| formula | space group | functional | calculated band gap [eV] |
|---|---|---|---|
| LaPd4Al3 | R-3m | SCAN | 0.00 |